gas-phase ligand-exchange reaction HfH₃I + BH₃ → HfH₄ + BH₂I by collision-limit rate theory on ωB97M-V//ωB97X-D3(BJ) (remark: not checked against measurements; no saddle was found, and the real rate may be far lower; the pair may be trapped as a complex) => log10 of an upper limit on the reaction probability per collision at 100 °C in the high-pressure limit -18.4, log10 of an upper limit on the reaction probability per collision at 200 °C in the high-pressure limit -14.6, log10 of an upper limit on the reaction probability per collision at 300 °C in the high-pressure limit -12.1, log10 of an upper limit on the reaction probability per collision at 400 °C in the high-pressure limit -10.4